DFT results

At the M06-SX level, the strontium lanthanum iron oxide SrLaFe₂O₆ (Fm3̄m, no. 225) shows a largest single-site spin moment (m_max) of 4.067 μB. According to hybrid DFT (HSE06), the copper silver nickel oxide CuAg₂Ni₃O₆ (C2/m, no. 12) has a largest single-site spin moment (m_max) of 1.568 μB. When MnS (α, Fm-3m) is measured, the ordered moment is 5 μB (for Mn, 4.2 K). According to r2SCAN0, MnS (I-4m2) has a largest single-site spin moment (m_max) of 4.502 μB. According to DFT (r2SCAN), CoFeO3 (R3c) has a largest single-site spin moment (m_max) of 3.829 μB. At the rev-vdW-DF2 level, CoSi2N2S2 (C2/m) (at 2 GPa) shows a largest single-site spin moment (m_max) of 0.943 μB. According to r2SCAN+SOC, caesium hexafluoroosmate(V) (R3̄, no. 148) has a largest single-site spin moment (m_max) of 2.217 μB and a max. abs. orbital moment on a single atom of 0.101 μB. According to r2SCANh, LiFeF4 (Cmmm) (+1.6% uniaxial strain along [100]) has a largest single-site spin moment (m_max) of 4.198 μB, a strain energy per atom of 1.453 meV/atom and a tension-positive uniaxial stress of 2.662 GPa. At the HSE06+D3(BJ) level, VMnSe2 (P-4m2) shows a largest single-site spin moment (m_max) of 3.934 μB. At the DFT-PBEsol level, SrRuTeO₆ (P312, no. 149) (uniaxial strain ∥ [0001]: -0.8%) shows a largest single-site spin moment (m_max) of 1.232 μB, a strain energy per atom of 0.246 meV/atom and a tension-positive uniaxial stress of -0.677 GPa. According to DFT (r2SCAN), gadolinium orthoniobate (P2/c, no. 13) has a largest single-site spin moment (m_max) of 6.932 μB. At the PBE0 level, KFeO₆Cl (P312, no. 149) shows a largest single-site spin moment (m_max) of 1.818 μB. According to TASK, Ca2CoO3 (P-3m1) has a largest single-site spin moment (m_max) of 2.682 μB. According to r2SCAN+D3(BJ)-ATM, CdVO3 (Cmcm) has a largest single-site spin moment (m_max) of 0.788 μB. According to TASK, Cu₂InSbO₆ (R3, no. 146) has a largest single-site spin moment (m_max) of 0.712 μB. According to PBEsol+U, the cesium lithium manganese telluride CsLiMnTe₂ (I4̄m2, no. 119) (+0.8% biaxial strain parallel to (001)) (remark: not the ground state) has a largest single-site spin moment (m_max) of 4.537 μB. According to hybrid DFT (HSE06), PrSeF (P4/nmm) (on the lattice of PrSF) has a largest single-site spin moment (m_max) of 1.939 μB. Measurements on HoCo3B2 (phase not stated) find an ordered moment of 5.08 μB (for Ho, 4.5 K, neutron diffraction). At the LDA+U level, the holmium cobalt boride HoCo₃B₂ (P6/mmm, no. 191) shows a largest single-site spin moment (m_max) of 3.946 μB. According to PBEsol+SOC, La2Mn2O3Te2 (I4/mmm) (-2.4% biaxial strain in the (100) plane) has a largest single-site spin moment (m_max) of 4.080 μB and a max. abs. orbital moment on a single atom of 0.032 μB. According to HSE06+D3(BJ), PrHI₂ (P6₃/mmc, no. 194) has a largest single-site spin moment (m_max) of 1.979 μB. According to PBEsol+U, the nickel zirconium fluoride NiZrF₆ (Fm3̄m, no. 225) has a largest single-site spin moment (m_max) of 1.819 μB. At the TM level, ordered Ni₂Sn₀.₅Si₀.₅O₄ (F4̄3m, no. 216) shows a largest single-site spin moment (m_max) of 1.624 μB. At the revPBE0 level, BaVF6 (R-3m) shows a largest single-site spin moment (m_max) of 0.842 μB. At the DFT-PBEsol level, BaRhAsO₆ (P312, no. 149) shows a largest single-site spin moment (m_max) of 0.891 μB. At the DFT (LDA) level, the sodium lithium molybdenum fluoride NaLi₂MoF₆ (R3̄, no. 148) shows a largest single-site spin moment (m_max) of 2.490 μB.